When a shorted capacitor of polar (Pca21) Hf0.5Zr0.5O2 (111) between Pt(111) electrodes (6 cation planes thick, ordered alloy, fcc Pt strained to fit the film, abrupt single-domain model, polarization counted from cubic fluorite, with Nb in place of all the outermost cations and 1/2 O added for each outermost cation at its top interface, polarized away from the top interface) is calculated with r²SCAN+rVV10 (remark: not checked against measurements), the average out-of-plane polar cation–anion displacement in the bulk is 0.17 angstrom.
When (0001)-oriented wurtzite-type ZnO between Ti(0001) electrodes at zero bias (8 cation planes thick, hcp Ti strained to fit the film, single domain) is calculated with r²SCAN+rVV10 (remark: not checked against measurements), the average out-of-plane polar cation–anion displacement in the bulk is 0.63 angstrom.
When the short-circuited ZrB₂/wz-Al₀.₇₅Y₀.₂₅N/ZrB₂ heterostructure (B-terminated electrodes, all layers (0001)-oriented) (8 cation planes thick, ordered alloy with zigzag chains of the rarer cation, AlB2-type ZrB2 strained to fit the film, abrupt single-domain model) is calculated with r²SCAN+rVV10 (remark: not checked against measurements), the average out-of-plane polar cation–anion displacement in the bulk is 0.57 angstrom.
We ran r²SCAN+rVV10 on a shorted capacitor of wurtzite Al0.67Sc0.33N (0001) between IrO2-ended SrIrO3(001) electrodes (8 cation planes thick, ordered alloy with zigzag chains of the rarer cation, cubic perovskite SrIrO3 strained to fit the film, single domain, polarity named as it started) (remark: not checked against measurements) and found that its average out-of-plane polar cation–anion displacement in the bulk is 0.50 angstrom.